{"compound": "Hf4Se7S", "space_group": "Pm", "method": "HSE06+D3(BJ)", "average electron effective mass [m0]": 0.39}
{"compound": "indium gallium phosphide (In2Ga3P5)", "space_group": "Imm2", "method": "r2SCAN meta-GGA", "average electron effective mass [m0]": 0.11}